First-principles data

Q: What does DFT-r2SCAN give for half-Heusler ScNiSb (temperature: 300 K)?
A: The phonon frequency below which 50% of the heat is carried is 91 cm-1 and the phonon frequency below which 90% of the heat is carried is 136 cm-1.

Task: estimate the DFT-r2SCAN result for ZrRhBi (space group F-43m) (at 600 K).
Answer: phonon frequency below which 50% of the heat is carried 54 cm-1 and phonon frequency below which 90% of the heat is carried 98 cm-1

Task: estimate the r2SCAN+U result for orthorhombic Li₂NiO₂ (temperature: 600 K).
Answer: phonon frequency below which 50% of the heat is carried 126 cm-1 and phonon frequency below which 90% of the heat is carried 276 cm-1

Q: What does DFT-r2SCAN give for BaAl₂Ti₂O₈ (space group P3̄) (temperature: 300 K)?
A: The phonon frequency below which 50% of the heat is carried is 65 cm-1 and the phonon frequency below which 90% of the heat is carried is 280 cm-1.

Q: What does DFT-r2SCAN give for magnesium sulphide (space group R3m) (temperature: 300 K)?
A: The phonon frequency below which 50% of the heat is carried is 93 cm-1 and the phonon frequency below which 90% of the heat is carried is 171 cm-1.

Q: What does DFT-r2SCAN give for Pr2Mn2O3Se2 (space group I4/mmm) (at 300 K)?
A: The phonon frequency below which 50% of the heat is carried is 109 cm-1 and the phonon frequency below which 90% of the heat is carried is 411 cm-1.

Task: estimate the r2SCAN+U result for MgNiF₅ (space group P2₁/c) (temperature: 600 K).
Answer: phonon frequency below which 50% of the heat is carried 58 cm-1 and phonon frequency below which 90% of the heat is carried 224 cm-1

Task: estimate the r2SCAN+rVV10 result for Ca₄SbNTe (space group Cmcm) (temperature: 600 K).
Answer: phonon frequency below which 50% of the heat is carried 48 cm-1 and phonon frequency below which 90% of the heat is carried 203 cm-1

Q: What does DFT-r2SCAN give for Ba₃Sc₂TeO₉ (space group P6₃mc) (temperature: 300 K)?
A: The phonon frequency below which 50% of the heat is carried is 60 cm-1 and the phonon frequency below which 90% of the heat is carried is 287 cm-1.

Task: estimate the r2SCAN+rVV10 result for CsCu₃S₂ (space group P3̄m1) (temperature: 300 K).
Answer: phonon frequency below which 50% of the heat is carried 38 cm-1 and phonon frequency below which 90% of the heat is carried 77 cm-1

Q: What does DFT-r2SCAN give for CaSnF6 (space group R-3) (at 300 K)?
A: The phonon frequency below which 50% of the heat is carried is 49 cm-1 and the phonon frequency below which 90% of the heat is carried is 279 cm-1.

Task: estimate the DFT-r2SCAN result for SrZr(BO3)2 (space group R-3) (at 300 K).
Answer: phonon frequency below which 50% of the heat is carried 63 cm-1 and phonon frequency below which 90% of the heat is carried 177 cm-1

Task: estimate the r2SCAN+rVV10 result for AcHICl (space group R3m) (temperature: 600 K).
Answer: phonon frequency below which 50% of the heat is carried 36 cm-1 and phonon frequency below which 90% of the heat is carried 78 cm-1

Task: estimate the r2SCAN+U result for nickel niobate (space group P321) (temperature: 300 K).
Answer: phonon frequency below which 50% of the heat is carried 64 cm-1 and phonon frequency below which 90% of the heat is carried 200 cm-1

Task: estimate the DFT-r2SCAN result for anatase hafnia (temperature: 300 K).
Answer: phonon frequency below which 50% of the heat is carried 75 cm-1 and phonon frequency below which 90% of the heat is carried 232 cm-1

Task: estimate the DFT-r2SCAN result for MgZn₂TeO₆ (space group C2/c) (temperature: 300 K).
Answer: phonon frequency below which 50% of the heat is carried 57 cm-1 and phonon frequency below which 90% of the heat is carried 117 cm-1

Q: What does DFT-r2SCAN give for barium cuprate (space group Cmcm) (temperature: 600 K)?
A: The phonon frequency below which 50% of the heat is carried is 51 cm-1 and the phonon frequency below which 90% of the heat is carried is 200 cm-1.

Q: What does r2SCAN+rVV10 give for Ca₅MnSe₆ (space group C2/m) (temperature: 300 K)?
A: The phonon frequency below which 50% of the heat is carried is 54 cm-1 and the phonon frequency below which 90% of the heat is carried is 142 cm-1.

Q: What does DFT-r2SCAN give for Li₄Ca₃Si₂N₆ (space group C2/m) (temperature: 300 K)?
A: The phonon frequency below which 50% of the heat is carried is 104 cm-1 and the phonon frequency below which 90% of the heat is carried is 370 cm-1.

Q: What does DFT-r2SCAN give for GdBiO₄ (space group C2/c) (temperature: 300 K)?
A: The phonon frequency below which 50% of the heat is carried is 55 cm-1 and the phonon frequency below which 90% of the heat is carried is 223 cm-1.

Q: What does r2SCAN+U give for CrV(PO₄)₂F₂ (space group P1̄) (temperature: 600 K)?
A: The phonon frequency below which 50% of the heat is carried is 88 cm-1 and the phonon frequency below which 90% of the heat is carried is 346 cm-1.

Q: What does DFT-r2SCAN give for WC-type molybdenum mononitride (temperature: 600 K)?
A: The phonon frequency below which 50% of the heat is carried is 145 cm-1 and the phonon frequency below which 90% of the heat is carried is 245 cm-1.

Task: estimate the DFT-r2SCAN result for SmZnPO (space group R3̄m) (temperature: 600 K).
Answer: phonon frequency below which 50% of the heat is carried 51 cm-1 and phonon frequency below which 90% of the heat is carried 121 cm-1

Task: estimate the r2SCAN+U result for FeGaTeO₆ (space group P3̄1c) (temperature: 300 K).
Answer: phonon frequency below which 50% of the heat is carried 80 cm-1 and phonon frequency below which 90% of the heat is carried 231 cm-1

Task: estimate the DFT-r2SCAN result for Mn₂VSe₄ (space group C2/m) (temperature: 300 K).
Answer: phonon frequency below which 50% of the heat is carried 53 cm-1 and phonon frequency below which 90% of the heat is carried 133 cm-1

Q: What does r2SCAN+rVV10 give for BaAu₂GeSe₂S₂ (space group C2) (temperature: 300 K)?
A: The phonon frequency below which 50% of the heat is carried is 26 cm-1 and the phonon frequency below which 90% of the heat is carried is 63 cm-1.

Q: What does DFT-r2SCAN give for PtP2O7 (space group P21/c) (at 300 K)?
A: The phonon frequency below which 50% of the heat is carried is 51 cm-1 and the phonon frequency below which 90% of the heat is carried is 122 cm-1.

Task: estimate the DFT-r2SCAN result for HfFeRuSn (space group F4̄3m) (temperature: 300 K).
Answer: phonon frequency below which 50% of the heat is carried 90 cm-1 and phonon frequency below which 90% of the heat is carried 166 cm-1

Q: What does DFT-r2SCAN give for Li₂In₂SiS₆ (space group Cc) (temperature: 600 K)?
A: The phonon frequency below which 50% of the heat is carried is 31 cm-1 and the phonon frequency below which 90% of the heat is carried is 67 cm-1.

Task: estimate the DFT-r2SCAN result for niobium subcarbide (space group P3̄m1) (temperature: 300 K).
Answer: phonon frequency below which 50% of the heat is carried 165 cm-1 and phonon frequency below which 90% of the heat is carried 222 cm-1

Q: What does r2SCAN+U give for delafossite silver ferrite (space group R3̄m) (temperature: 600 K)?
A: The phonon frequency below which 50% of the heat is carried is 99 cm-1 and the phonon frequency below which 90% of the heat is carried is 261 cm-1.

Task: estimate the r2SCAN+rVV10 result for Cu₂CdGeTeSe₃ (space group Cm) (temperature: 300 K).
Answer: phonon frequency below which 50% of the heat is carried 27 cm-1 and phonon frequency below which 90% of the heat is carried 71 cm-1